1. tetragonal Ge4MnS5 [I4, no. 79]: PBEsol (remark: not the ground state) magnetization M 0.50 μB/atom
2. NbMoC2 [P-6m2]: HSE06 elastic stiffness c13 147.8 GPa, elastic stiffness c33 874.1 GPa, elastic stiffness c44 151.6 GPa, Poisson's ratio (Hill) 0.275, v_L (polycrystal) 8.362 km s⁻¹, v_t (polycrystal) 4.655 km s⁻¹
3. monoclinic C8H10P2 [P21/c, no. 14], P = 1 GPa: M06-SX calculated band-gap energy 4.66 eV
4. hexagonal PRbZn [P-6m2, no. 187]: r2SCAN+D3(BJ)+SOC calculated E_g^dir 1.197 eV
5. Cs4Ge2Cl4IBr3 [Amm2]: MACE-MPA-0 (machine-learned potential) formation enthalpy -1.52 eV/atom
6. trigonal O6SSrZr [P312, no. 149]: r²SCAN effective mass of electrons 0.62 m_e
7. monoclinic Br7STa3 [Cm, no. 8], uniaxial strain ε = -3% along [010]: r2SCAN+D3(BJ) a-axis length 12.37 angstrom, b lattice parameter 6.875 angstrom, c lattice constant 8.803 angstrom, D_calc 6.947 g/cm3, average nearest-neighbor distance 2.543 angstrom, minimum distance from Ta to its nearest neighbors 2.389 angstrom
8. Hg3Be5S7Se [P3m1], +2.4% biaxial strain in the (10-10) plane: PBEsol (remark: doubtful: the gap is so narrow that the bands may be crossed or inverted) calculated E_g^dir 0.082 eV
9. orthorhombic ordered GeSTe0.5Se0.5 [Pmc21, no. 26]: r2SCAN+D3(BJ) formation enthalpy -0.16 eV/atom
10. TaSi3C4 [Amm2]: r²SCAN formation enthalpy -0.04 eV/atom
11. orthorhombic Ba2O5Sc2 [Pbam, no. 55], P = 4 GPa: HSE06 threshold energy for strong absorption (10 per micrometer) 6.021 eV, reflectance (589 nm) 10.54 %, refractive index at a wavelength of 589 nm 1.962, k (589 nm) 0.000, refractive index at a wavelength of 193 nm 2.571, k (193 nm) 0.271
12. monoclinic Bi3S3SbTe3 [Pm, no. 6]: rev-vdW-DF2 cell volume per atom 29.9 Å^3/atom
13. orthorhombic ordered In0.25Al0.75P0.5Sb0.5 [Cmm2, no. 35]: PBEsol Voigt–Reuss–Hill shear modulus 32.03 GPa, VRH Young's modulus 82.25 GPa, Poisson's ratio (Hill) 0.284, empirically predicted hardness H_V 4.837 GPa, v_L (polycrystal) 5.122 km s⁻¹
14. hexagonal In2Pt6SbSn [P-6m2, no. 187]: r²SCAN formation enthalpy -0.36 eV/atom
15. HfSi6CGe6 [Cm]: r²SCAN electronic density of states near the Fermi level (within about 0.4 eV) 0.153 states/eV per atom
16. tetragonal InNp2Pt2 [P4/mbm, no. 127]: LDA (VWN) (remark: not the ground state) electronic density of states near the Fermi level (within about 0.2 eV) 3.423 states/eV per atom, degree of spin polarisation around E_F 81.68 %, largest local magnetic moment (spin contribution) 3.325 μ_B